Computed values

Crystal; System; Method; Remark; Mean length of the stretching bonds [Å]
hydroxylated (101) face of α-cristobalite SiO2 with 4.9 OH nm⁻² present as single silanols; "band of the Zr-O stretch of OH bonded to Hf and Zr (mixed with the Hf-O stretch of O bonded to Hf and Zr; one mode per cell) at the reacting site after the step Zr-O-H* + Hf(NMe2)4 → Zr-O-Hf(NMe2)3* + HNMe2 (earlier: ZrCl4 binds at O-H and loses Cl as HCl, then H2O replaces the grafted group's Cl with OH, releasing HCl (three times)), in-plane cell area of 1.6 nm²"; rev-vdW-DF2; the product may have lower forms; 2.066